According to r2SCAN+rVV10, the reaction N-H* + MoCl5 → N-MoCl4* + HCl at a full inhibitor layer of dichlorodimethylsilane (bound by SiMe2Cl2 + H* → SiC2H6Cl* + HCl; 2.6 per nm²), less one molecule per cell, on a-Si₃N₄ with 4.3 NH₂/nm² and 4.3 NH/nm² (1.16 nm² supercell) (remark: one patch of a glass that a learned potential made; the slab has a lower form) has a r‡(Mo–N) for the reacting atoms of 2.12 angstrom, a r‡(N–H) for the reacting atoms of 1.37 angstrom, a r‡(Mo–Cl) for the reacting atoms of 3.79 angstrom and a r‡(H–Cl) for the reacting atoms of 1.58 angstrom.